First-principles data

With r2SCAN+rVV10 shifted to the HSE06 gap, we obtain for CeP2Se6 [P42/m, tetragonal] a refractive index at long wavelengths of 2.89, an electronic permittivity of 8.35, a refractive index at 589 nm of 2.28, a birefringence at long wavelengths of 0.365, a birefringence at 589 nm of 0.355 and an onset of direct absorption at 1 per μm of 1.44 eV.
With r2SCAN, we obtain for aluminum tantalate (AlTaO4) [I41/a, tetragonal] a quadrupole coupling size (Ta) of 1242 MHz, a highest NQR line (Ta) of 266 MHz, a field gradient Vzz (O) of -4.80 ×10²¹ V/m², a field gradient's asymmetry (O) of 0.30, a quadrupole coupling size (O) of 2.97 MHz and a highest NQR line (O) of 0.875 MHz.
With r2SCAN, we obtain for Al2GeRu3 [Cmmm, orthorhombic] an interband ε2 (0.5 eV) of 37, an interband ε2 (0.75 eV) of 10, an interband ε2 (1 eV) of 4.4, an interband ε2 (1.25 eV) of 2.9, an interband ε2 (1.5 eV) of 2.3 and an interband ε2 (2 eV) of 4.4.
Calculations on Ge3Sc2 [Immm, orthorhombic] with r2SCAN yield a shear modulus of 48.9 GPa, a Young's modulus of 124 GPa, a Poisson ratio of 0.27, a density of 5.41 g/cm³, a hydrostatic bulk modulus of 87.1 GPa and a universal anisotropy index of 0.46.
With r2SCAN, we obtain for B2Ru5TiW2 [P4/mbm, tetragonal] a permittivity at 633 nm (ε1) of 24 and a permittivity at 633 nm (ε2) of 29.
Calculations on Ge2HfNbSb2 [P4mm, tetragonal] with r2SCAN yield a shear modulus of 84.4 GPa, a Young's modulus of 205 GPa, a Poisson ratio of 0.21, a density of 9.18 g/cm³, a hydrostatic bulk modulus of 119 GPa and a universal anisotropy index of 0.15.
Calculations on NSb2Sc2Ti2 [I4/mmm, tetragonal] with r2SCAN yield a resistivity times mean free path along worst axis of 43.2 ×10⁻¹⁶ Ω m².
Calculations on Cl6FeMnRb2 [Immm, orthorhombic] with r2SCAN+U+rVV10 yield a site moments (Mn) of 4.43 μB and a site moments (Fe) of -3.57 μB.
With HSE06, we obtain for IScTe [Pmmn, orthorhombic] a calculated band gap of 1.40 eV.
In experiments on Sn (grey, Fd-3m), the formation enthalpy is -2.1 kJ/mol, or -0.022 eV/atom (298 K). Calculations on simple hexagonal tin with r2SCAN yield an energy of formation of 0.14 eV/atom.
With r2SCAN, we obtain for Fe8GeTi3 [R3m, rhombohedral] an energy of formation of -0.15 eV/atom.
Calculations on SrLa3Mn4O12 [Im-3m] with r2SCAN+U yield a field gradient Vzz (Sr) of 0.00 ×10²¹ V/m², a field gradient Vzz (La) of 3.13 ×10²¹ V/m², a field gradient's asymmetry (La) of 0.00, a quadrupole coupling size (La) of 15.6 MHz, a highest NQR line (La) of 3.34 MHz and a field gradient Vzz (Mn) of 0.39 ×10²¹ V/m².